First-principles data

- La5CoIn2 (space group Pbam, orthorhombic): r2SCAN formation energy per atom -0.36 eV atom⁻¹
- Ga5Ge (space group Cmmm, orthorhombic): r2SCAN formation energy per atom 0.20 eV atom⁻¹
- laurionite-type strontium hydroxide iodide: r2SCAN formation energy per atom -2.04 eV atom⁻¹
- CaPdBN (space group P4/nmm, tetragonal): r2SCAN formation energy per atom -1.03 eV atom⁻¹
- barium manganese tantalate (space group P-3m1, trigonal): r2SCAN formation energy per atom -3.16 eV atom⁻¹
- K2SnSe3 (space group P-1, triclinic): r²SCAN+rVV10 formation energy per atom -1.04 eV atom⁻¹
- rhombohedral FeF3 (space group R-3c): r²SCAN+U formation energy per atom -2.64 eV atom⁻¹ [measured: formation enthalpy = -1041.8 kJ/mol (D0_12, 298 K)]
- CaBi2Te4 (space group R-3m, rhombohedral): r²SCAN+rVV10 formation energy per atom -0.72 eV atom⁻¹
- ZnIn2GeAs4 (space group I-42m, tetragonal): r²SCAN+rVV10 formation energy per atom -0.26 eV atom⁻¹
- Sr2RuTaO6 (space group P4/mmm, tetragonal): r2SCAN formation energy per atom -2.72 eV atom⁻¹
- SmNiSi3 (space group Cmmm): r2SCAN formation energy per atom -0.70 eV atom⁻¹
- cadmium diarsenide (space group P63/mmc, hexagonal): optB86b-vdW formation energy per atom 0.08 eV atom⁻¹ [measured: CdAs2 (I4122): formation enthalpy = -4.2 kcal/mol (298 K)]
- antiperovskite Cr3GaN: PBEsol formation energy per atom -0.35 eV atom⁻¹
- IrAl3 (space group P63/mmc, hexagonal): r2SCAN formation energy per atom -0.74 eV atom⁻¹
- K7P (space group C2/c, monoclinic): r2SCAN formation energy per atom -0.11 eV atom⁻¹
- breyite (calcium metasilicate): r²SCAN+rVV10 formation energy per atom -3.31 eV atom⁻¹ [measured: formation enthalpy = -378.6 kcal/mol, or -3.284 eV/atom (β (wollastonite), 298 K)]
- α-LiFeO2-type lithium indium oxide: HSE06 formation energy per atom -1.77 eV atom⁻¹
- Cd4BeS5 (space group I-4, tetragonal): r²SCAN+rVV10 formation energy per atom -0.86 eV atom⁻¹
- Hf5Sn3B (space group P63/mcm, hexagonal): r2SCAN formation energy per atom -0.59 eV atom⁻¹
- Cu2Ta4O11 (space group C2/c, monoclinic): r2SCAN formation energy per atom -2.60 eV atom⁻¹
- orthorhombic lanthanum scandate (space group Pnma, orthorhombic): r²SCANh formation energy per atom -3.87 eV atom⁻¹
- VAu5 (space group C2/m, monoclinic): r2SCAN formation energy per atom -0.04 eV atom⁻¹
- LiNi3O4 (space group C2/m): HSE06 formation energy per atom -1.50 eV atom⁻¹
- InGa4 (space group Imma, orthorhombic): r2SCAN formation energy per atom 0.14 eV atom⁻¹